α-SnSe by r2SCAN => ΔH$_{f}$ -0.45 eV atom⁻¹ [experiment: formation enthalpy -94.1 kJ/mol (298 K)]